crystal	symmetry	case	theory	result	experiment
orthorhombic ordered In0.75Ga0.25Te0.5Se0.5	F222	-	r2SCAN	lattice parameter along the a axis 7.025 Å; b 11.59 Å; cell length c 11.78 Å; theoretical density 5.728 g/cm³; average nearest-neighbor distance ⟨d_NN⟩ 2.889 Å; smallest first-neighbour distance of indium 2.628 Å	-
tetragonal CaTiO3	I4/mcm	-2% uniaxial strain along [110]	r2SCAN	lattice parameter along the a axis 5.325 Å; cell length c 7.839 Å; theoretical density 4.063 g/cm³; average nearest-neighbor distance ⟨d_NN⟩ 2.035 Å; smallest first-neighbour distance of oxygen 1.919 Å; maximum first-shell bond length around oxygen 1.960 Å	unstrained CaTiO3 (Pnma): density = 3.98 g/cm³ (298 K); unstrained CaTiO3 (tetragonal, I4/mcm): a = 5.498, c = 7.783 Å (high-temperature phase, between 1498 and 1634 K)
B1 ScN	-	at 20 GPa	r2SCAN	lattice parameter along the a axis 4.391 Å; theoretical density 4.625 g/cm³; average nearest-neighbor distance ⟨d_NN⟩ 2.196 Å; smallest first-neighbour distance of nitrogen 2.196 Å; maximum first-shell bond length around nitrogen 2.196 Å; volume change -7.698 %	ScN (B1, Fm-3m) at ambient pressure: density = 4.21 g/cm³; ScN (rock-salt, Fm-3m) at ambient pressure: a = 4.501 Å (relaxed)
orthorhombic ordered CaMg1.75Zn0.25	Amm2	-1% biaxial strain in the (001) plane	PBEsol	lattice parameter along the a axis 9.612 Å; b 6.096 Å; cell length c 10.65 Å; theoretical density 2.107 g/cm³; average nearest-neighbor distance ⟨d_NN⟩ 3.120 Å; smallest first-neighbour distance of zinc 2.899 Å	-
tetragonal Ag2CuAl	I-4m2	-	PBEsol	lattice parameter along the a axis 3.856 Å; cell length c 7.994 Å; theoretical density 8.555 g/cm³; average nearest-neighbor distance ⟨d_NN⟩ 2.727 Å	-
tetragonal ordered Hf0.5Ti0.5N	P4/mmm	-	PBEsol	lattice parameter along the a axis 3.094 Å; cell length c 4.366 Å; theoretical density 10.11 g/cm³; average nearest-neighbor distance ⟨d_NN⟩ 2.183 Å	-
Ta2O5	Cmmm	-1.5% biaxial strain in the (001) plane	PBE	lattice parameter along the a axis 3.813 Å; b 12.95 Å; cell length c 3.897 Å; theoretical density 7.625 g/cm³; average nearest-neighbor distance ⟨d_NN⟩ 1.930 Å; smallest first-neighbour distance of oxygen 1.889 Å	unstrained Ta2O5 (α, tetragonal): density = 8.53 g/cm³ (X-ray)
ordered AlSe0.5S0.5	-	two-dimensional crystal	PBEsol	lattice parameter along the a axis 3.630 Å; b 6.276 Å; average nearest-neighbor distance ⟨d_NN⟩ 2.347 Å; geometric thickness (center to center of the outermost atoms) 5.022 Å; smallest first-neighbour distance of selenium 2.434 Å; maximum first-shell bond length around selenium 2.443 Å	-
trigonal AuInSeTe	P3m1	-	PBE	lattice parameter along the a axis 4.469 Å; cell length c 7.335 Å; theoretical density 6.785 g/cm³; average nearest-neighbor distance ⟨d_NN⟩ 2.677 Å; smallest first-neighbour distance of tellurium 2.908 Å; maximum first-shell bond length around tellurium 3.106 Å	-
Pd2GeSi	P21	-2.4% biaxial strain in the (001) plane	PBEsol	lattice parameter along the a axis 4.843 Å; b 4.606 Å; cell length c 5.390 Å; theoretical density 8.696 g/cm³; average nearest-neighbor distance ⟨d_NN⟩ 2.460 Å; smallest first-neighbour distance of palladium 2.403 Å	-
Mg2SSe	P-4m2	+2% biaxial strain in the (001) plane	PBEsol	lattice parameter along the a axis 4.181 Å; cell length c 5.606 Å; theoretical density 2.705 g/cm³; average nearest-neighbor distance ⟨d_NN⟩ 2.496 Å; smallest first-neighbour distance of selenium 2.562 Å; maximum first-shell bond length around selenium 2.562 Å	-
alpha-AlF3	-	at 6 GPa	PBE	lattice parameter along the a axis 4.731 Å; cell length c 12.57 Å; theoretical density 3.434 g/cm³; average nearest-neighbor distance ⟨d_NN⟩ 1.808 Å; smallest first-neighbour distance of aluminum 1.808 Å; maximum first-shell bond length around aluminum 1.808 Å	AlF3 (R-3c) at ambient pressure: density = 3.197 g/cm³ (293 K); AlF3 (VF3 type, R-3c) at ambient pressure: a = 4.925, c = 12.448 Å
rhombohedral ordered Ge1.5Si1.5N4	R3	+2.25% biaxial strain in the (0001) plane	PBE	lattice parameter along the a axis 9.653 Å; cell length c 5.740 Å; theoretical density 4.455 g/cm³; average nearest-neighbor distance ⟨d_NN⟩ 1.793 Å; smallest first-neighbour distance of germanium 1.851 Å; maximum first-shell bond length around germanium 1.892 Å	-
tetragonal La2PbS4	I-42d	-1.5% uniaxial strain along [110]	PBE	lattice parameter along the a axis 8.810 Å; cell length c 8.793 Å; theoretical density 5.971 g/cm³; average nearest-neighbor distance ⟨d_NN⟩ 2.924 Å; smallest first-neighbour distance of lead 2.989 Å; maximum first-shell bond length around lead 3.213 Å	-
monoclinic GeSi2N4	Pm	-3% uniaxial strain along [001]	PBE	lattice parameter along the a axis 7.829 Å; b 3.006 Å; cell length c 7.607 Å; theoretical density 3.901 g/cm³; average nearest-neighbor distance ⟨d_NN⟩ 1.756 Å; smallest first-neighbour distance of silicon 1.731 Å	-
tetragonal CrNi15Al4	P4/mmm	-	PBE	lattice parameter along the a axis 3.549 Å; cell length c 17.75 Å	-